trigonal In₂Al₄As₅Bi (P3m1, #156) | r²SCAN | volume: 26 Å³ per atom